PW6B95-D3(BJ)//ωB97X-D3(BJ) predicts that the initial complex of IrF6 with BCl3 on the gas-phase ligand-exchange pathway to IrClF5 + BCl2F (quartet) (remark: not checked against measurements; strong spin-orbit coupling is left out) has a 298 K enthalpy referenced to the isolated reactants of 16.6 kJ mol⁻¹.

HSE06 predicts that an O vacancy with added S near the interface of amorphous SiO2 on amorphous InGaZnO4 (model 2) (1.3 Å into the amorphous InGaZnO4 from interface 2) (remark: one site in one model; a lower structure may be missing; not checked against measurements) has an energy released on binding a free S atom, with the Fermi level at the conduction-band minimum of amorphous InGaZnO4 of 3.94 eV.

DD-RSH-CAM predicts that a Mg interstitial defect (Mg_i) in cubic Sc2O3 (remark: a lower state may be missing; the carriers may be the host's own; this method missed its lab check on levels) has an emission FWHM at 300 K for hole capture in charge state +1 of 0.69 eV.

ωB97M-V//ωB97X-D3(BJ) gives the gas-phase dissociation HfCl2(NH2)⁺ → HfCl2⁺ + NH2 (remark: not checked against measurements) a dissociation energy D_0 of 5.00 eV.

CCSD(T)//ωB97X-D3(BJ) predicts that the gas-phase dissociative ionization e⁻ + CCl → C⁺ + Cl + 2 e⁻ (remark: not checked against measurements) has a thermochemical threshold at 0 K of 15.27 eV.

r²SCAN predicts that Mg on Zn's site in wurtzite ZnO (P63mc) (charge 0) has a mean Bader charge per atom for 4 O atoms lying 2.0 Å from the defect center of -1.36 e, a mean Bader charge per atom for 11 Zn atoms lying 3.2 Å from the defect center of 1.27 e, an O Bader charge (one atom, 3.2 Å from the defect center) of -1.28 e, a mean Bader charge per atom for 2 O atoms lying 3.8 Å from the defect center of -1.27 e and an O Bader charge (one atom, 5.0 Å from the defect center) of -1.27 e.

harmonic transition-state theory on optB88-vdW//rev-vdW-DF2 predicts that SiHI2(ads) → SiI2(ads) + H(ads) on Ni-terminated δ-Ni2Si(100) (axes b < a < c) (remark: the same calculation in rev-vdW-DF2 missed its lab check on barriers; a bond is so stretched that an adsorbate may be little more than its pieces) has a log10 of the site-normalized backward rate constant in s⁻¹ at unit coverages, 300 °C of 9.6.

r2SCAN-D4//ωB97X-D3(BJ) predicts that the gas-phase ion-pair dissociation e⁻ + CrOCl4 → CrCl4⁺ + O⁻ + e⁻ (remark: not checked against measurements) has a thermochemical threshold at 0 K of 10.86 eV.

rev-vdW-DF2 on r2SCAN+rVV10 geometries gives the reaction Si-C + H2O → Si-OH + H-C of one molecule with one Si-C bond in hydrogenated amorphous SiCN with 21 atomic percent hydrogen (simulated as Si46N32C26H28) (at one 1.92 Å bond picked as typical, with the attacked Si bonded to 1 H, 1 N and 2 C, and the leaving C to 4 Si at angles of 97°, 111° and 119° to the bond) (remark: not checked against measurements; the glass is a bond-switching model; this glass's gap and easiest reactions may be those of defects) a reactant complex energy with respect to the isolated molecule and the empty glass of -0.49 eV.

r2SCAN with semicore states predicts that a Ga atom (bonded to 4 O at 1.78 to 1.87 Å) in InGaZnO4 (amorphous, quench rate = 270 K/ps) (defect-free, quenched sample 7) (remark: such values missed their lab check; a learned potential made the glass) has a ⁷¹Ga quadrupolar coupling constant C_Q of 18.6 MHz.

RPBE//rev-vdW-DF2 gives the dissociation step *CH3C(O)2CHC(CH3)O → *CH3C(CH)O + *CH3C(O)O on the (211) facet of Ir an activation energy (Ea) relative to the adsorbed reactant state of 0.31 eV.

r2SCAN+rVV10 gives Hf adatom on free-standing graphene with a 21.8° tilt grain boundary of pentagon-heptagon pairs (where it lands) (remark: this method missed its lab check) an absolute out-of-plane displacement from the sheet mid-plane of 1.56 Å.

r2SCAN on r2SCAN+rVV10 geometries gives an isolated slab with 3 metal-atom layers built from bulk P21/c Hf0.5Zr0.5O2 in the (-101) orientation (Hf and Zr in alternate planes, bare) (remark: not checked against measurements; the film left that phase as it relaxed, and what it became depends on the search) a slab energy in excess of the bulk crystal divided by the total area of both surfaces of 1.360 J/m^2, an energy above the bulk monoclinic (P21/c) polymorph of 991.2 meV per cation and an unsigned vacuum potential jump ΔV_vac between opposite faces of 0.00 eV.

HSE06 gives a Ge atom (bonded to 2 O at 1.85 to 1.96 Å and 3 Ge at 2.49 to 2.66 Å; 0.3 Å into the Ge from the interface) in a stack of Al2O3 on Ge(001) (remark: one small model of the interface) a ground-state IAO charge of Ge of 0.72 e.

HSE06-D3(BJ)//r2SCAN+rVV10 predicts that the reaction H(g) + NH2* → NH* + H2(g) (abstraction by a radical) at a surface Si atom at a step's edge on 4H-polytype SiC, (000-1) surface with bilayer steps, remaining dangling bonds terminated by H (a neighbouring Si bears H, 2.62 nm² cell) (remark: not checked against measurements) has an energy change on going from the separated reactants to the separated products of 0.34 eV.

r2SCAN+rVV10 predicts that a free-standing (010) film of 6 cation layers cut from polar orthorhombic (Pca21) ZrO2 (polar axis c, with 1 × (3 O replaced by 2 N) on each face per 27 Å² cell) (remark: not checked against measurements) has a tensile (+) or compressive (−) surface stress along the cell's 5.08 Å axis of -5.32 N/m, a surface stress perpendicular to the 5.08 Å cell edge (tensile positive) of -3.76 N/m and a magnitude of the surface shear stress along the 5.08 Å cell edge of 2.99 N/m.

DD-r2SCAN gives a vacancy of Al in wurtzite AlN (P63mc) (net spin 2 μB at charge -1 and 1 μB at charge -2) (remark: such values missed their lab check) a spectral width of the emission at T = 0 K (e⁻ capture, initial q = -1) of 0.55 eV and an emission FWHM at 0 K for hole capture in charge state -2 of 0.53 eV.

binary-encounter-Bethe (BEB) theory on Hartree-Fock orbitals with an ωB97M-V threshold predicts that gaseous SiCl(NMe2)2 (name: chlorobis(dimethylamido)silicon) (remark: not checked against measurements) has a total cross section for ionization by electron impact at 8 eV of 0.141 Å², a total cross section for ionization by electron impact at 10 eV of 0.476 Å², a total cross section for ionization by electron impact at 12 eV of 1.17 Å², a total cross section for ionization by electron impact at 15 eV of 2.89 Å², a total cross section for ionization by electron impact at 20 eV of 7.38 Å² and a total cross section for ionization by electron impact at 30 eV of 14.2 Å².

DLPNO-CCSD(T)/CBS//B3LYP-D4 plus ωB97M-V/SMD solvation gives the aqueous cleavage of the Si-Si bond of SiH2(OH)-SiH2BH3⁻ (a cluster model of boron-doped silicon) by water (3 further explicit waters, in pure water, an alternative to the lowest path found, associative path) (remark: this method missed its lab check) an activation free energy at 25 °C (largest rise from the reactants or any earlier minimum) of 187.3 kJ mol⁻¹.

PBEsol on HSE06 geometries predicts that the Sn–H complex (Sn_Si–H_i) in diamond cubic Si (Fd-3m) (charge 0, spin 1/2, about C3v symmetry, nucleus: Si with 4 Si at 2.35 to 2.36 Å, 3.95 Å from the atom with the most spin, mean of 3 alike) (remark: this charge is never the stable one; sensitive to the k-mesh) has a site spin magnetisation (Voronoi-cell integration) of 0.022 electrons.

ωB97M-V/SMD//B3LYP-D4 with 12 explicit outer waters plus a DLPNO-CCSD(T) correction found without them predicts that the aqueous-phase conversion of [Se(OH)3]⁺ to [SeO(OH)2] with release of H⁺ (remark: the same calculation in ωB97M-V/SMD missed its lab check; the method's mean absolute error on like measurements is 1.9 log units) has an acid ionization constant (pK_a) at 25 °C of -3.0.

harmonic transition-state theory on RPBE//rev-vdW-DF2 predicts that the reaction CH3CH2OH* → CH3CH2O* + H* on W(110) has a lg(k_fwd/s⁻¹) at 200 °C of 9.4, a lg(k_fwd/s⁻¹) at 300 °C of 10.0, a lg(k_fwd/s⁻¹) at 400 °C of 10.4, a log10 of the site-normalized backward rate constant in s⁻¹ at unit coverages, 300 °C of -1.1 and a log10 of the reactive sticking coefficient at 300 °C of -4.4.

r²SCAN predicts that polar orthorhombic (Pca21) HfO2 (clamped to the polar phase's (101) plane at -2% biaxial strain, in its own lowest orientation) (remark: not checked against measurements) has a shortest edge length of the pseudo-cubic unit cell of 4.929 Å, a length of the middle pseudocubic axis of 5.054 Å and a longest edge of the pseudocubic cell of 5.244 Å.

optB86b-vdW on r2SCAN geometries predicts that a substitutional Ti dopant (TiCu) in Cu (Fm-3m) (remark: not checked against measurements) has a dissolution energy of Ti, referenced to bulk Ti of 0.13 eV.

r2SCAN with semicore states gives a Ga atom (bonded to 4 O at 1.80 to 1.88 Å) (the higher in coupling of 2 such) in amorphous In-Ga-Zn oxide (In:Ga:Zn = 1:3:2) (defect-free, quenched sample 4) (remark: such values missed their lab check; a learned potential made the glass) a ⁷¹Ga quadrupolar coupling constant C_Q of 18.4 MHz.

PBE0-D3(BJ)//ωB97X-D3(BJ) predicts that gaseous LaH2(OH) (name: dihydrido(hydroxo)lanthanum) (remark: not checked against measurements) has a VIE of 8.36 eV, an adiabatic ionisation energy to the rearranged cation of 6.11 eV, an E(neutral) − E(anion) with both at the neutral equilibrium geometry of 0.63 eV, an adiabatic electron affinity of 0.68 eV and a vertical electron detachment energy of the anion of 0.78 eV.

harmonic transition-state theory on RPBE//rev-vdW-DF2 gives the elementary step SiHBr3* → SiHBr2* + Br* on Si-terminated MoSi2(10-11) (hexagonal phase) (remark: the saddle is mainly another motion than the bond's breaking; further bonds break past the saddle; the reactant is unbound in this method, so this means little) a lg(k_fwd/s⁻¹) at 200 °C of 6.5, a lg(k_fwd/s⁻¹) at 300 °C of 7.5 and a lg(k_fwd/s⁻¹) at 400 °C of 8.3.

r2SCAN with a full core hole predicts that an O atom (neighbours Zn at 2.00 Å (which has 4 O), In at 2.17 Å (6 O), In at 2.17 Å (5 O), In at 2.20 Å (5 O); 2.75 Å from the defect) at an O vacancy (charge +2; the missing O was bonded to 3 In and 1 Zn; nearest metals In at 2.3 Å, In at 2.3 Å, Zn at 2.6 Å, In at 2.6 Å and In at 3.7 Å) in amorphous In-Ga-Zn oxide (In:Ga:Zn = 5:1:3) (1 eV broadening, energy scale calibrated to ZnO's measured peak) (remark: such values missed their lab check; a learned potential made the glass) has an oxygen K-edge XAS onset (0.25 Mb cross-section threshold) of 531.16 eV, an E_centroid (O K-edge XAS, 528–548 eV) of 538.52 eV, an energy of the 1st of 4 peaks in the oxygen K-edge X-ray absorption spectrum of 532.7 eV, an absorption peak position E_peak at the O K edge (peak 2 of 4) of 534.8 eV, a position of the 3rd of 4 oxygen K-edge X-ray absorption peaks of 537.2 eV and an O K-edge XAS peak position (4th of 4 peaks) of 541.0 eV.

r2SCAN+rVV10 gives tetragonal (P42/nmc) Hf0.5Zr0.5O2 with Ta on 3.12% of the cation sites and N on 1.56% of the anion sites (stress-free, one quasi-random Zr16Hf15TaO63N cell) a mass per unit volume of 8.325 g/cc and an effective polar phonon wavenumber of 171 cm-1.

rev-vdW-DF2 gives the rhodium acetylacetonate complex Rh(acac)2 adsorbed on Rh(111) (acac: acetylacetonate) (remark: this method missed its lab check) a formation energy (reference phases: Rh(s), CH4(g), H2O(g), H2(g)) of 8.85 eV.

RPBE on r2SCAN geometries gives Ni on C's site in TiC (Fm-3m) (remark: not checked against measurements) a solution energy of Ni relative to bulk Ni and diamond of 3.33 eV.

RPBE on rescaled r2SCAN geometries gives a freestanding 0.45-nm-thick (110)-oriented thin film of Mo (Im-3m) (2 atomic layers) (remark: not checked against measurements) an energy per atom relative to the bulk crystal at 0 K of 1.117 eV per atom and an excess energy normalized by the nominal surface area at 0 K of 2.51 J/m^2.